Computed values

Within hybrid DFT (HSE06), Pt₇Co (Fm3̄m) (remark: doubtful) is found to have a magnetic moment of 0.6 μB/atom.
CoBa₂PO₆ (Fm3̄m) (spins alternating (001) planes) was studied in DFT (r2SCAN), where its magnetic moment equals 0.0 μB/atom.
In₂CoSc₃ (P4/mmm) was studied in DFT (LDA), where its magnetic moment equals 0.0 μB/atom.
Within SCAN, Co₅IrMo₂ (Amm2) (+1.5% shear strain between [010] and [100]) is found to have a magnetic moment of 0.5 μB/atom.
GdLa₆Se₈ (Fm3̄m) (-3.6% biaxial strain in the (001) plane) was studied in DFT (r2SCAN), where its magnetic moment equals 0.5 μB/atom.
Within DFT (PBEsol), Au₄PtCr₃ (P2/m) (+2.4% uniaxial strain along [100], other dimensions held) is found to have a magnetic moment of 0.0 μB/atom.
GaRuH₆ (R3̄) was studied in DFT (PBEsol), where its magnetic moment equals 0.1 μB/atom.
Ni₃PdCo₃Fe₇ (P4mm) was studied in DFT (PBEsol), where its magnetic moment equals 1.8 μB/atom.
MoRu3Co2 (P-6m2) was studied in DFT (LDA), where its magnetic moment equals 0.3 μB/atom.
Within WC, Co₆Ti₂B (Fm3̄m) is found to have a magnetic moment of 0.1 μB/atom.
Within DFT (PBEsol), VPSe (Immm) is found to have a magnetic moment of 0.1 μB/atom.
A sheet of gadolinium iodide was studied in PBEsol+U, where its magnetic moment equals 1.8 μB/atom.
Within DFT (PBEsol), TaWCo6 (Pmm2) (-2% biaxial strain in the (001) plane) is found to have a magnetic moment of 0.3 μB/atom.
NiCo4Ge2 (R-3m) (+0.75% biaxial strain in the (0001) plane) was studied in DFT (r2SCAN), where its magnetic moment equals 0.4 μB/atom.
MnS₅F (C2) was studied in SCAN+rVV10, where its magnetic moment equals 0.5 μB/atom.
AlRu₃Co₄ (Cm) was studied in LDA (VWN), where its magnetic moment equals 0.5 μB/atom.